DFT results

H interstitial near the o-Hf₀.₅Zr₀.₅O₂(100)/a-Al₂O₃ interface (on the a-Al₂O₃ side, 2.5 Å from interface 2, bonds: 1 O at charge +1, 2 Al at charge -1) was studied in HSE06 hybrid DFT (remark: one site in one model), where its integrated spin density in charge state -1 equals 0.00 μB, its minimum bond length at the H atom (H–Al bond), charge state -1 equals 1.689 Å and its IAO charge on the hydrogen atom (q = -1) equals -0.27 e. Within HSE06 hybrid DFT, V_O with added H near the a-Al₂O₃/a-SiO₂ interface (within non-crystalline Al₂O₃, 0.6 Å from interface no. 1) (remark: one site in one model) is found to have an integrated spin density in charge state -1 of 0.00 μB, a minimum bond length at the H atom (H–Al bond), charge state -1 of 1.616 Å and an IAO charge on the hydrogen atom (q = -1) of -0.25 e. Within HSE06 hybrid DFT, a Si vacancy near the interface of SiO2 on the polar faces of 4H-SiC (6.4 Å into the 4H-SiC from interface 2, the C face, (000-1), of 4H-SiC against SiO2, at a site bonded to 4 C) (remark: one site in one model) is found to have an integrated spin density in charge state -4 of 0.00 μB and a nearest C–C spacing across the vacancy for q = -4 of 3.40 Å. a single Te atom adsorbed on a suspended 2H-MoTe₂ monolayer was studied in HSE06 hybrid DFT (remark: such sites, shapes and spins missed their lab check), where its net spin magnetic moment (q = 0) equals 0.0 μB. an N vacancy near the interface of Al2O3 on Al0.25Ga0.75N(0001) (4.0 Å into the Al0.25Ga0.75N from interface 1, the Ga face, (0001), of Al0.25Ga0.75N against Al2O3, at a site bonded to 2 Al + 2 Ga) was studied in HSE06 hybrid DFT (remark: one site in one model), where its integrated spin density in charge state +1 equals 0.00 μB and its nearest Ga–Ga spacing across the vacancy for q = +1 equals 3.10 Å. an O vacancy with 2 of its neighboring O swapped for 2 N, near the a-HfO₂/a-In₂O₃ interface (within non-crystalline In₂O₃, 0.6 Å from interface no. 1) was studied in HSE06 hybrid DFT (remark: one site in one model), where its integrated spin density in charge state 0 equals 0.00 μB. H at an interstitial site near the interface between (001)-oriented silicon and its SiO₂ overlayer in model 2 (7.3 Å into Si from interface 1, 2 Si bonds at q = +1, 1 Si bonds at q = -1) was studied in HSE06 hybrid DFT (remark: one site in one model), where its integrated spin density in charge state 0 equals 1 μB, its minimum bond length at the H atom (H–Si bond), charge state 0 equals 1.606 Å, its IAO charge on the hydrogen atom (q = 0) equals -0.11 e and its largest local magnetic moment by Hirshfeld analysis, on Si, charge state 0 equals 0.22 μB. an O vacancy with added 2 H near the interface of amorphous SiO2 on amorphous InGaZnO4 (model 2) (0.5 Å into the amorphous SiO2 from interface 2) was studied in HSE06 hybrid DFT (remark: one site in one model; the passivant doesn't stay bonded at the defect), where its integrated spin density in charge state +4 equals 0.00 μB. Within HSE06 hybrid DFT, V_O–2H complex near the interface of a-HfO₂ on a-SiO₂ (within non-crystalline HfO₂, 0.3 Å from interface no. 1) (remark: one site in one model; the passivant doesn't stay bonded at the defect) is found to have an integrated spin density in charge state +4 of 0.00 μB. Within HSE06 hybrid DFT, a Si dangling bond (three Si back bonds) near the interface of Hf₀.₅Zr₀.₅O₂/SiO₂/Si(001) (distance from interface 4 0.7 Å, within Si, underside (001) face adjoining SiO₂) (remark: one site in one model) is found to have an integrated spin density in charge state -1 of 0.00 μB, a nearest-neighbour distance of the Si atom (Si–Si), q = -1 of 2.355 Å and an IAO charge on the silicon atom (q = -1) of -0.34 e. interstitial H at the interface between SiO₂ and Si₀.₅Ge₀.₅(001) strained to the Si lattice (distance from interface 1 8.4 Å into Si₀.₅Ge₀.₅, charge +1 structure bonded to 1 Ge + 1 Si, charge -1 structure bonded to 1 Si) was studied in HSE06 hybrid DFT (remark: one site in one model), where its integrated spin density in charge state -1 equals 0.00 μB, its minimum bond length at the H atom (H–Si bond), charge state -1 equals 1.617 Å and its IAO charge on the hydrogen atom (q = -1) equals -0.21 e. an extra Mg atom in amorphous Si3N4 (charge 0, mean over cells) was studied in r2SCAN meta-GGA (remark: a learned potential made the glass), where its total magnetization at the diffusion saddle point equals 0 μB, its shortest interatomic distance to Mg at the migration transition state equals 1.96 Å and its E_strain of the glass (transition state of migration) equals 5.66 eV. Within HSE06 hybrid DFT, V_O defect in the interface region of a-HfO₂ on a-InGa₃Zn₂O₈ (2.0 Å from interface 2 in a-HfO₂, coordinated by 3 Hf) (remark: one site in one model) is found to have an integrated spin density in charge state +2 of 0.00 μB and a nearest Hf–Hf spacing across the vacancy for q = +2 of 3.74 Å. V_O defect in the interface region of a-Al₂O₃ on a-In₃GaZn₂O₈ (5.2 Å from interface 1 in a-Al₂O₃, coordinated by 4 Al) was studied in HSE06 hybrid DFT (remark: one site in one model), where its integrated spin density in charge state 0 equals 0.00 μB and its nearest Al–Al spacing across the vacancy for q = 0 equals 2.77 Å. copper adatom on free-standing single-layer 1T-HfS₂ was studied in HSE06 hybrid DFT (remark: a carrier spreads over the cell; such sites, shapes and spins missed their lab check), where its net spin magnetic moment (q = 0) equals 1 μB, its separation between the Cu atom and its closest neighbour, S, for q = 0 equals 2.24 Å, its Cu height above the top atomic layer in charge state 0 equals 0.61 Å and its net atomic charge of Cu from Bader analysis, charge state 0 equals 0.47 e. P on S's site in free-standing monolayer 1T-ZrS2 was studied in HSE06 hybrid DFT (remark: such sites, shapes and spins missed their lab check), where its net spin magnetic moment (q = +2) equals 1 μB, its separation between the P atom and its closest neighbour, S, for q = +2 equals 2.12 Å, its net atomic charge of P from Bader analysis, charge state +2 equals -0.02 e, its net spin magnetic moment (q = +1) equals 0.0 μB, its separation between the P atom and its closest neighbour, S, for q = +1 equals 2.12 Å and its net atomic charge of P from Bader analysis, charge state +1 equals -0.55 e. Within r2SCAN meta-GGA, an extra Ga atom in amorphous SiOₓ with x = 1.5 (charge 0, mean over cells' lowest sites) (remark: the glass is a bond-switching model) is found to have a net spin moment of 1 μB. Within HSE06 hybrid DFT, Nb on W's site beside a vacancy of S in free-standing monolayer 2H-WS2 (remark: the spin is unsure; such sites, shapes and spins missed their lab check) is found to have a net spin magnetic moment (q = +1) of 0.0 μB. Within HSE06 hybrid DFT, an O-vacancy defect near the Hf₀.₅Zr₀.₅O₂(100) (orthorhombic)/SiO₂ (amorphous) interface (4.4 Å from interface 1 in a-SiO₂, coordinated by 2 Si) (remark: one site in one model) is found to have an integrated spin density in charge state +2 of 0.00 μB and a nearest Si–Si spacing across the vacancy for q = +2 of 5.99 Å. V_O defect in the interface region of a-Al₂O₃ on a-InGaZnO₄ (4.2 Å from interface 2 in a-Al₂O₃, coordinated by 3 Al) was studied in HSE06 hybrid DFT (remark: one site in one model), where its integrated spin density in charge state 0 equals 0.00 μB and its nearest Al–Al spacing across the vacancy for q = 0 equals 2.69 Å. Within HSE06 hybrid DFT, copper atom replacing indium in a free-standing InSe monolayer (remark: such sites, shapes and spins missed their lab check) is found to have a net spin magnetic moment (q = -2) of 0.0 μB, a separation between the Cu atom and its closest neighbour, Se, for q = -2 of 2.49 Å and a net atomic charge of Cu from Bader analysis, charge state -2 of 0.23 e. Within HSE06 hybrid DFT, a Si dangling bond (backed by three N) with added Cl near the interface of SiO2 on Si3N4 (within non-crystalline Si₃N₄, 6.8 Å from interface no. 1) (remark: one site in one model; the passivant doesn't stay bonded at the defect; the defect moves or rebonds away from this site) is found to have an integrated spin density in charge state +2 of 0.00 μB, a minimum bond length at the Cl atom (Cl–N bond), charge state +2 of 1.721 Å and an IAO charge on the chlorine atom (q = +2) of 0.14 e. Within HSE06 hybrid DFT, an O vacancy in the near-interface region of SiO₂ on polar-face GaN (interface 2, GaN (0001̄) (N face)/amorphous SiO₂, d = 5.9 Å into the SiO₂, site bonded to 2 Si atoms) (remark: one site in one model) is found to have an integrated spin density in charge state 0 of 0.00 μB and a nearest Si–Si spacing across the vacancy for q = 0 of 2.48 Å. a same-plane nearest-neighbor sulfur vacancy pair in an isolated 2H-MoS₂ monolayer was studied in HSE06 hybrid DFT (remark: such sites, shapes and spins missed their lab check), where its net spin magnetic moment (q = +1) equals 1 μB, its net spin magnetic moment (q = 0) equals 0.0 μB, its net spin magnetic moment (q = -1) equals 1 μB and its net spin magnetic moment (q = -2) equals 2 μB.